Computed values

r²SCANh run on orthorhombic Sc₄N₂Te₃ (Pnma, orthorhombic), +3% [100] uniaxial strain finished: calculated band gap = 1.74 eV
r²SCAN+D3(BJ) run on C2N2Te3 (Pnma) finished: ρ = 4.037 g/cm³, mean distance to the closest neighbouring atom = 1.643 angstrom, lattice parameter a = 10.21 angstrom, b = 14.66 angstrom, c lattice constant = 4.778 angstrom, d_avg (Te site to first-shell neighbours) = 2.394 angstrom